With r2SCAN meta-GGA, we obtain for an O atom (bonded to 2 In and 2 Ga; to 1 In, 2 Ga and 1 Zn without the defect; 2.03 Å from the defect) at an O vacancy (charge +2; the missing O was bonded to 3 In; nearest metals In at 2.2 Å, In at 2.3 Å, In at 2.4 Å, Zn at 2.8 Å and Ga at 3.4 Å) in amorphous InGaZnO4 (cooled at 3 K/ps) (remark: such values missed their lab check; a learned potential made the glass; includes a lasting rearrangement of the glass) a quadrupole coupling C_Q of ¹⁷O of 3.04 MHz and a field-gradient asymmetry η of 0.64.